MnFe2Si3 (Cmmm)
functional: HSE03
remark: doubtful
average volume per atom: 14 Å3/atom

ordered Ba0.25Sr0.75AgSb (C2/m)
functional: r2SCAN meta-GGA
lowest optical phonon frequency at Γ (imaginary shown as negative): 45.87 cm-1

SrRuZnH6 (R3m), on the lattice of SrRuCdH6
functional: HSE06 hybrid DFT
remark: without LO-TO splitting
ω_max(Γ): 1906 cm-1

ordered PbGe0.25Sn0.75 (Amm2), ε_biax = -2.4% in the (010) plane, all other strains zero
functional: PET-MAD-S 1.6 (machine-learned potential)
elastic strain energy: 12.35 meV/atom
mean in-plane normal stress in the tension-positive convention: -2.381 GPa

BaTaO3 (Pm-3m)
functional: HSE06 hybrid DFT
DOS within ~0.4 eV of EF: 0.201 states/eV per atom

MoSTe (C2/m)
functional: r2SCAN+rVV10
average volume per atom: 22 Å3/atom

ordered PtSe0.5S0.5 (Fmmm)
functional: DD-r2SCANH
calculated smallest valence-to-conduction band gap at the same k-point: 1.021 eV

SrLaPd4As4 (Cmmm)
functional: DFT (PBEsol)
speed of sound (longitudinal, polycrystalline): 4.412 km/s
polycrystalline transverse sound velocity: 2.209 km/s
Debye temperature derived from elastic moduli: 275.1 K